First-principles data

bare, unpassivated (100) TiN, I atom (in I3Si; bonded to Si, and to Ti of the surface; one of 2 alike) of reacted SiI4 (split into I3Si (on Ti) and I (on Ti)), at a coverage of 0.86/nm² | r2SCAN on r2SCAN+rVV10 geometries (remark: other products may be lower) | ground-state partial charge on I from Bader analysis -0.48 e | final-state partial charge on I from Bader analysis, including the charge of the core hole 0.02 e | Bader electrons gained by the adsorbate upon core-hole creation (overestimates the charge transfer) 0.68
hydroxylated monoclinic HfO2(-111), with 2.3 terminal OH and 2.3 bridging OH per nm², I atom (bonded to H, and to Hf of the surface) of intact adsorbed HI, coverage 0.76 per nm² | r2SCAN on r2SCAN+rVV10 geometries (remark: at best metastable, as a reacted form is lower) | ground-state partial charge on I from Bader analysis 0.13 e | final-state partial charge on I from Bader analysis, including the charge of the core hole 0.61 e | Bader electrons gained by the adsorbate upon core-hole creation (overestimates the charge transfer) 0.20
Ni2Al3 (P-3m1), interstitial I, another low site, I takes a site of Al and pushes that atom out, I next to 5 Ni and 6 Al, host Al displaced off the lattice sites, 0.28 Å from the nearest ideal Al site | DFT-r2SCAN | Bader charge on I -0.50 e | Bader atomic volume of iodine 23.7 Å3
amorphous Si2N2O surface bearing 1.7 NH2, 3.4 OH and 3.4 NH nm⁻², I atom (bonded to Hf) of intact adsorbed HfI4, at a coverage of 0.85/nm² | r2SCAN on r2SCAN+rVV10 geometries (remark: one small patch, and a learned potential made the glass; the surface is metastable, as it has a lower form; a bond of the surface opens) | ground-state partial charge on I from Bader analysis -0.56 e | final-state partial charge on I from Bader analysis, including the charge of the core hole 0.12 e | Bader electrons gained by the adsorbate upon core-hole creation (overestimates the charge transfer) 0.14